Simulation summary

| formula | system | method | remark | result |
|---|---|---|---|---|
| SiH2(NEt2)2 adsorbed on amorphous InGaZnO4 with 6.9 OH per nm² | non-dissociative adsorption, θ = 0.43 nm⁻² | r2SCAN+rVV10 | one small patch, and a learned potential made the glass; the surface is metastable, as it has a lower form; at best metastable, as a reacted form is lower in r2SCAN+rVV10; a bond of the surface opens | closest bonding distance of adsorbate N to surface Ga 1.99 angstrom; closest bonding distance of adsorbate Si to surface O 1.71 angstrom; largest Δr(Si–N) upon adsorption 0.275 angstrom; largest Δr(C–N) upon adsorption 0.042 angstrom; largest Δr(Si–H) upon adsorption 0.042 angstrom |
| NH3 precursor or reactant on an unpassivated β-Ga2O3(010) surface | non-dissociative adsorption, θ = 0.73 nm⁻² | r2SCAN+rVV10 | the surface is metastable, as it has a lower form | closest bonding distance of adsorbate N to surface Ga 2.00 angstrom; shortest N-H···O hydrogen bond length, from adsorbate H to acceptor O 1.80 angstrom; largest Δr(N–H) upon adsorption 0.029 angstrom |
| NH3 on the bare GaAs(110) surface | non-dissociative adsorption, θ = 0.74 nm⁻² | r2SCAN+rVV10 | - | closest bonding distance of adsorbate N to surface Ga 2.10 angstrom; largest Δr(N–H) upon adsorption 0.010 angstrom |